First-principles data

- Ir₅Re (Cmmm), +3% biaxial strain in the (001) plane: r2SCAN meta-GGA distance from Ir to its farthest first-shell neighbor 2.924 Å, strain perpendicular to the (001) plane -2.337 %
- Ga₂IrSc (Cmcm), at 4.5 GPa: r2SCAN meta-GGA distance from Ir to its farthest first-shell neighbor 2.927 Å, volume change -3.232 %
- CoSb2-type IrN₂, -1.2% uniaxial strain along [010]: HSE06 hybrid DFT distance from Ir to its farthest first-shell neighbor 2.082 Å, mean transverse strain ε_trans 0.155 %
- InIr₂Y₂ (Immm): r2SCAN meta-GGA distance from Ir to its farthest first-shell neighbor 3.325 Å
- CsIr₃Rb₂S₆ (Cm), -2% biaxial strain in the (001) plane: HSE06 hybrid DFT distance from Ir to its farthest first-shell neighbor 2.400 Å, strain perpendicular to the (001) plane 1.477 %
- Al₃Ir₂Rh (Cmmm), +1% biaxial strain in the (001) plane: r2SCAN meta-GGA distance from Ir to its farthest first-shell neighbor 2.608 Å, strain perpendicular to the (001) plane -0.810 %
- CuHfIr (Cmcm), +0.8% biaxial strain in the (010) plane: r2SCAN meta-GGA distance from Ir to its farthest first-shell neighbor 3.116 Å, strain perpendicular to the (010) plane -0.911 %
- B19 IrMo (Pmma): GGA-PBEsol distance from Ir to its farthest first-shell neighbor 2.781 Å
- CoIrGe2 (Pmn21), +2% uniaxial strain along [010]: r2SCAN meta-GGA distance from Ir to its farthest first-shell neighbor 3.046 Å, mean transverse strain ε_trans -1.049 %
- Ir₅Mo (Cmmm), at 12 GPa: r2SCAN meta-GGA distance from Ir to its farthest first-shell neighbor 2.787 Å, volume change -3.045 %
- IrSiY₂ (Amm2), -1% uniaxial strain along [001]: r2SCAN meta-GGA distance from Ir to its farthest first-shell neighbor 2.466 Å, mean transverse strain ε_trans 0.366 %
- TaVIr2O8 (Immm), +0.5% biaxial strain in the (001) plane: r2SCAN meta-GGA distance from Ir to its farthest first-shell neighbor 2.016 Å, strain perpendicular to the (001) plane -0.199 %